DFT results

HfZrSe3Te in P3m1
functional: r2SCAN+D3(BJ)
lowest zone-center optical phonon frequency (negative if imaginary): 21.69 cm^-1